PBEsol on HSE06 bands + SOC predicts that rock-salt BaTe has a one-third of the trace of the electron mobility tensor at 300 K of 55.66 cm2/V·s and a hole mobility μ$_h$ at 300 K (averaged over directions) of 39.07 cm2/V·s.
PBEsol on HSE06 bands + SOC predicts that YScAlN3 [P3m1] (-2% biaxial strain in the (0001) plane) has a one-third of the trace of the electron mobility tensor at 300 K of 522.0 cm2/V·s, an average in-plane electron mobility at 300 K (strain plane) of 523.5 cm2/V·s, an electron mobility perpendicular to the strained plane at 300 K of 519.1 cm2/V·s, a hole mobility μ$_h$ at 300 K (averaged over directions) of 304.9 cm2/V·s, an average hole mobility in the strained plane at 300 K of 197.7 cm2/V·s and a hole mobility μ$_h$ normal to the plane of strain at 300 K of 519.4 cm2/V·s.
PBEsol on HSE06 bands + SOC gives Sc$_3$AlN$_4$ [I4/mmm, #139] a one-third of the trace of the electron mobility tensor at 300 K of 309.9 cm2/V·s, an electron mobility perpendicular to the c axis at 300 K of 388.4 cm2/V·s, an electron mobility along the c axis at 300 K of 152.8 cm2/V·s, an average in-plane electron mobility at 300 K (strain plane) of 388.4 cm2/V·s, an electron mobility perpendicular to the strained plane at 300 K of 152.8 cm2/V·s and a hole mobility μ$_h$ at 300 K (averaged over directions) of 188.6 cm2/V·s.
PBEsol on HSE06 bands + SOC predicts that zinc-blende ZnS has a one-third of the trace of the electron mobility tensor at 300 K of 460.3 cm2/V·s, an electron mobility parallel to the applied stress at 300 K of 460.3 cm2/V·s, an average μ$_e$ perpendicular to the stress direction at T = 300 K of 460.3 cm2/V·s, a hole mobility μ$_h$ at 300 K (averaged over directions) of 47.96 cm2/V·s, a μ$_p$ (∥ stress, 300 K) of 47.96 cm2/V·s and a μ$_p$ (⊥ stress, avg., 300 K) of 47.96 cm2/V·s. In the lab, it shows an electron mobility of 180 cm²/(V s) (sphalerite, 298 K) and a hole mobility of 0.001 m²/(V s) (cubic, 298 K).
PBEsol on HSE06 bands + SOC gives B$_2$AsSb [P-4m2, #115] ((100) in-plane biaxial strain of +3%) a one-third of the trace of the electron mobility tensor at 300 K of 467.3 cm2/V·s and an average in-plane electron mobility at 300 K (strain plane) of 532.4 cm2/V·s.
PBEsol on HSE06 bands + SOC gives MgO [Fm-3m] (at 6 GPa) a one-third of the trace of the electron mobility tensor at 300 K of 326.4 cm2/V·s. When MgO (rocksalt, Fm-3m) at ambient pressure is measured, the electron mobility is 10 cm²/(V s) (300 K, Hall mobility).
PBEsol on HSE06 bands + SOC predicts that zinc-blende BeSe (P = 5 GPa) has a one-third of the trace of the electron mobility tensor at 300 K of 780.9 cm2/V·s and a hole mobility μ$_h$ at 300 K (averaged over directions) of 389.1 cm2/V·s.
PBEsol on HSE06 bands + SOC gives c-BN ((111) in-plane biaxial strain of -1%) a one-third of the trace of the electron mobility tensor at 300 K of 1309 cm2/V·s, an average in-plane electron mobility at 300 K (strain plane) of 1340 cm2/V·s, an electron mobility perpendicular to the strained plane at 300 K of 1246 cm2/V·s, a hole mobility μ$_h$ at 300 K (averaged over directions) of 448.7 cm2/V·s, an average hole mobility in the strained plane at 300 K of 552.0 cm2/V·s and a hole mobility μ$_h$ normal to the plane of strain at 300 K of 242.1 cm2/V·s. As measured, BN (cubic, F-43m) has a hole mobility of 500 cm²/(V s) (5e+18 carriers per cm³, Hall mobility, p-type). As measured, BN (zincblende, F-43m) has an electron mobility of 200 cm²/(V s) (n-type, highest achieved, donor density 6e16 cm-3).
PBEsol on HSE06 bands + SOC predicts that CuAu-ordered GaAlAs$_2$ has a one-third of the trace of the electron mobility tensor at 300 K of 1357 cm2/V·s, an electron mobility perpendicular to the c axis at 300 K of 1310 cm2/V·s, an electron mobility along the c axis at 300 K of 1450 cm2/V·s, a hole mobility μ$_h$ at 300 K (averaged over directions) of 226.2 cm2/V·s, a hole mobility within the (001) plane at 300 K of 225.1 cm2/V·s and a hole mobility along the c axis at 300 K of 228.5 cm2/V·s.
PBEsol on HSE06 bands + SOC gives zinc-blende CdS ((111) in-plane biaxial strain of +1%) a one-third of the trace of the electron mobility tensor at 300 K of 382.1 cm2/V·s, an average in-plane electron mobility at 300 K (strain plane) of 388.0 cm2/V·s, an electron mobility perpendicular to the strained plane at 300 K of 370.1 cm2/V·s, a hole mobility μ$_h$ at 300 K (averaged over directions) of 36.15 cm2/V·s, an average hole mobility in the strained plane at 300 K of 21.18 cm2/V·s and a hole mobility μ$_h$ normal to the plane of strain at 300 K of 66.08 cm2/V·s. Experiment gives unstrained CdS (P63mc) a hole mobility of 0.005 m²/(V s) (300 K, pure). Experiment gives unstrained CdS (sphalerite, F-43m) an electron mobility of 20 cm²/(V s).
PBEsol on HSE06 bands + SOC predicts that wurtzite BeO has a one-third of the trace of the electron mobility tensor at 300 K of 448.9 cm2/V·s, an electron mobility perpendicular to the c axis at 300 K of 454.1 cm2/V·s and an electron mobility along the c axis at 300 K of 438.5 cm2/V·s.
PBEsol on HSE06 bands + SOC predicts that MgZnO2 [P-6m2] has a one-third of the trace of the electron mobility tensor at 300 K of 218.4 cm2/V·s, an electron mobility perpendicular to the c axis at 300 K of 229.4 cm2/V·s, an electron mobility along the c axis at 300 K of 196.4 cm2/V·s, an average in-plane electron mobility at 300 K (strain plane) of 229.4 cm2/V·s and an electron mobility perpendicular to the strained plane at 300 K of 196.4 cm2/V·s.